Simulation summary

B4N3P [P3m1] by DFT-PBE → density of states within about 0.2 eV of the Fermi energy 0.076 states/eV per atom
AgLiCl2 [P4/mmm] by HSE06@PBE → calculated E_g^dir 5.167 eV
ordered Sn0.5Ge2Si0.5N4 [Pm], uniaxially strained by -2.4% along [100] by DFT-PBEsol → volume per atom 12.5 Å3/atom
AlScTa2O8 [P2], +3% uniaxial strain along [001], other dimensions held by DFT-PBEsol → electron effective mass m* 1.64 m0
BiPd [R-3m] by PW91 → density of states within about 0.2 eV of the Fermi energy 0.459 states/eV per atom, Fermi-surface average of v_F 8.979 10⁵ m/s
CrMoN2 [P63/mmc], +3.6% biaxial strain in the (0001) plane by DFT-PBE → volume per atom 9.6 Å3/atom
In4CdAs4Se [R3m] by PBE+D3(BJ) (remark: doubtful: it includes the strain energy of another functional's geometry) → heat of formation -0.22 eV atom⁻¹
GaSe, 2D form by DFT-PBE → length of lattice vector a 3.814 Å, ⟨d_NN⟩ 2.482 Å, vertical distance between the top and bottom atoms 4.812 Å, shortest Se nearest-neighbour distance 2.495 Å, maximum first-shell bond length around selenium 2.495 Å